diamond cubic elemental silicon (space group #227), nitrogen interstitial, charge 0, spin 1/2, about Cs symmetry, nucleus: Si with 4 Si at 2.29 to 2.36 Å, 2.29 Å from the atom with the most spin, mean of 2 alike; PBEsol on HSE06 geometries; net spin on the atom (in its Voronoi cell): 0.027 electrons
4H-carborundum, titanium interstitial, 4H polytype, charge +3, spin 1/2, about Cs symmetry, nucleus: Si with 4 C at 1.77 to 2.04 Å and 1 Ti at 2.31 Å, 2.31 Å from the atom with the most spin, mean of 2 alike; HSE06; net spin on the atom (in its Voronoi cell): 0.012 electrons; net s spin on the atom (in its PAW sphere): -0.001 electrons; net d spin on the atom (in its PAW sphere): 0.005 electrons
indium gallium zinc oxide (InGaZnO4) (space group #10), pair made of a gallium-on-zinc antisite and nitrogen incorporated on the oxygen sublattice, Ga and Zn ordered in rows, charge +1, spin 1/2, on the O site with 2 Ga and 2 Zn at a mean 2.03 Å, about Cs symmetry, nucleus: O with 2 Ga at 1.89 to 2.17 Å and 2 Zn at 1.96 to 1.99 Å, 2.79 Å from the atom with the most spin, mean of 2 alike; r²SCAN on HSE06 geometries; net spin on the atom (in its Voronoi cell): 0.033 electrons
beta-trisilicon tetranitride (space group #176), pair made of phosphorus incorporated on the silicon sublattice and a nitrogen monovacancy, charge -1, spin 1/2, on the N site with 3 Si at a mean 1.74 Å, about C1 symmetry, nucleus: Si with 3 N at 1.80 to 1.81 Å, 2.69 Å from the atom with the most spin; r²SCAN on HSE06 geometries (remark: this charge is never the stable one); net spin on the atom (in its Voronoi cell): 0.200 electrons
α-quartz silicon(IV) oxide (space group #154), pair made of carbon incorporated on the silicon sublattice and a hydrogen interstitial, charge 0, spin 1/2, about C1 symmetry, nucleus: Si with 4 O at 1.60 to 1.65 Å, 2.67 Å from the atom with the most spin; DD-PBE0 on HSE06 geometries (remark: this charge is never the stable one); net spin on the atom (in its Voronoi cell): 0.003 electrons
monoclinic hafnium(IV) oxide, molybdenum incorporated on the hafnium sublattice, charge 0, spin 1, about C1 symmetry, nucleus: Hf with 7 O at 2.05 to 2.25 Å, 3.42 Å from the atom with the most spin; DD-PBE0 on HSE06 geometries; net spin on the atom (in its Voronoi cell): 0.003 electrons